DFT results

- amorphous InGaZnO4 of low density (4.75 g/cm³), O atom (bonded to 3 In; 3.08 Å from the defect) at interstitial H (charge +1; as a hydroxyl; nearest metals Ga at 2.5 Å, In at 2.8 Å, In at 2.9 Å, In at 3.0 Å and In at 3.0 Å): r2SCAN (remark: not checked against measurements; a learned potential made the glass; includes a lasting rearrangement of the glass; without the cell's charged background, about 0.2 eV higher per unit of positive charge; with the core hole its sign may differ) O 1s XPS binding energy shift (initial-state approximation) referenced to the mean of all O sites in the defect-free film -0.06 eV, initial-state O 1s core-level binding energy shift relative to the same atom in the defect-free structure 0.53 eV